First-principles data

## Ir6InAl in P4/mmm, neutral Ir-on-Al antisite, 32-atom cell
DFT (PBEsol) results
density of states within about 0.4 eV of the Fermi level: 0.892 states/eV per atom

## orthorhombic intermetallic Mg4La2IrRh in Amm2
vdW-DF-C09 results
density of states within about 0.4 eV of the Fermi level: 0.659 states/eV per atom

## Hf2TiInC in P2/m, Na substituting for Hf, 1 in 12
hybrid DFT (HSE06) results
density of states within about 0.4 eV of the Fermi level: 0.456 states/eV per atom

## Mg2ScSn in P4/mmm, Bi substituting for Sn, 1 in 8
DFT (PBEsol) results
density of states within about 0.4 eV of the Fermi level: 0.430 states/eV per atom

## TaNbMoAl9 in Fmm2, Sn substituting for Al (next to 8 Al, 2 Mo and 2 Nb), 1 in 27
DFT (PBEsol) results
density of states within about 0.4 eV of the Fermi level: 0.377 states/eV per atom

## monoclinic intermetallic CuPd15Ag20 in Cm
r²SCAN+SOC results
density of states within about 0.4 eV of the Fermi level: 0.352 states/eV per atom

## rhombohedral CdSnAsSb in R3m, In on the Cd site (InCd), 1 in 7
r²SCAN+SOC results
density of states within about 0.4 eV of the Fermi level: 0.144 states/eV per atom

## NbRu2Cu in P4/mmm, neutral Ru vacancy, 32-atom cell
hybrid DFT (HSE06) results
density of states within about 0.4 eV of the Fermi level: 0.613 states/eV per atom

## epsilon-FeSi-type nickel monosilicide
BEEF-vdW results
density of states within about 0.4 eV of the Fermi level: 0.349 states/eV per atom

## tetragonal Ti2FeIr2CuAl2 in P-4m2
hybrid DFT (HSE06) results
density of states within about 0.4 eV of the Fermi level: 0.263 states/eV per atom

## trigonal CrTiHfN3 (chromium titanium hafnium nitride) in P3m1, neutral Cr vacancy (VCr), 24-atom cell
hybrid DFT (HSE06) results
remark: not the ground state
density of states within about 0.4 eV of the Fermi level: 0.205 states/eV per atom
spin polarisation near the Fermi level: -13.53 %
net spin moment of the cell: 5.931 μB
largest spin moment on one atom: 2.460 μB

## rhombohedral MnFe3Si4 (manganese iron silicide) in R3, Ga on the Si site (GaSi) (next to 6 Fe, 1 Mn and 6 Si), 1 in 16
v2-sregTM results
density of states within about 0.4 eV of the Fermi level: 0.669 states/eV per atom
spin polarisation near the Fermi level: -27.91 %
net spin moment of the cell: 4.958 μB
largest spin moment on one atom: 0.970 μB

## Ta2CuAl5 in P4/mmm, neutral Ta vacancy (next to 12 Al), 32-atom cell
HSE03 results
density of states within about 0.4 eV of the Fermi level: 0.335 states/eV per atom

## NaIrPb2O6 in R3, neutral Pb-on-Na antisite, 40-atom cell
r²SCAN+SOC results
density of states within about 0.4 eV of the Fermi level: 0.334 states/eV per atom

## orthorhombic distrontium cuprate in Immm, La on the Sr site (LaSr), 1 in 10
OFR2 results
density of states within about 0.4 eV of the Fermi level: 0.174 states/eV per atom

## Zr2Ti2VN5 in I4mm, neutral N vacancy (next to 2 Ti and 4 Zr), 50-atom cell
SG4 results
density of states within about 0.4 eV of the Fermi level: 0.461 states/eV per atom

## orthorhombic intermetallic Ru5CuAl6 in Immm, neutral interstitial O atom (O_i), 24-atom cell
r²SCAN+rVV10 results
density of states within about 0.4 eV of the Fermi level: 0.399 states/eV per atom

## rhombohedral intermetallic La8Ir3 in R-3
mTASK results
density of states within about 0.4 eV of the Fermi level: 0.819 states/eV per atom

## orthorhombic intermetallic ZrTi2V6Mn3 in Immm
mBEEF results
density of states within about 0.4 eV of the Fermi level: 0.965 states/eV per atom
energy of mixing from TiV2Mn and ZrV2Mn in the Immm structure: 0.434 meV/atom

## triclinic intermetallic Ba5Mg4In4 in P-1
vdW-DF-cx results
density of states within about 0.4 eV of the Fermi level: 0.803 states/eV per atom

## monoclinic Ti3Mo4RuN8 (titanium molybdenum ruthenium nitride) in Cm, neutral Mo vacancy (VMo) (site 3 of 4), 32-atom cell
DFT (PBEsol) results
density of states within about 0.4 eV of the Fermi level: 0.372 states/eV per atom

## tetragonal intermetallic Ti2Pt9In in P4/mmm, neutral Pt vacancy (VPt) (site 4 of 4), 24-atom cell
HSE12s results
density of states within about 0.4 eV of the Fermi level: 0.338 states/eV per atom

## rhombohedral AgNiTe2 (silver nickel telluride) in R-3m, neutral interstitial O atom (O_i), 28-atom cell
DFT (LDA) results
density of states within about 0.4 eV of the Fermi level: 0.542 states/eV per atom

## cubic intermetallic Ta3Ni in Pm-3n, Sc on the Ta site (ScTa), 1 in 24
WC results
density of states within about 0.4 eV of the Fermi level: 0.907 states/eV per atom

## trigonal BaSr2Fe3O9 (barium strontium iron oxide) in P-3m1
r²SCAN+rVV10 results
density of states within about 0.4 eV of the Fermi level: 0.161 states/eV per atom
spin polarisation near the Fermi level: 21.95 %
largest spin moment on one atom: 3.354 μB

## tetragonal intermetallic Sc2Ga8Al in P4/mmm, neutral Al on the Ga site (AlGa) (site 3 of 3), 44-atom cell
DFT (r2SCAN) results
density of states within about 0.4 eV of the Fermi level: 0.334 states/eV per atom

## tetragonal NbMoCr2N2 (niobium molybdenum chromium nitride) in P4mm, neutral N vacancy (VN) (next to 1 Cr, 4 Mo and 1 Nb), 24-atom cell
DFT (r2SCAN) results
density of states within about 0.4 eV of the Fermi level: 0.449 states/eV per atom

## tetragonal intermetallic Y3AgGa12 in P4/mmm
DFT (LDA) results
density of states within about 0.4 eV of the Fermi level: 0.343 states/eV per atom

## orthorhombic intermetallic Y2Co5Ni5 in Pmmm
DFT (PBEsol) results
density of states within about 0.4 eV of the Fermi level: 1.257 states/eV per atom
spin polarisation near the Fermi level: -52.13 %
largest spin moment on one atom: 1.488 μB

## SrLaAg10 in Pmmm
WC results
density of states within about 0.4 eV of the Fermi level: 0.494 states/eV per atom

## cubic intermetallic TiPdZn2 in F-43m, Cu on the Pd site (CuPd), 1 in 8
HSEsol results
density of states within about 0.4 eV of the Fermi level: 0.303 states/eV per atom

## RhSb3S8 in R-3m
rev-vdW-DF2 results
density of states within about 0.4 eV of the Fermi level: 0.425 states/eV per atom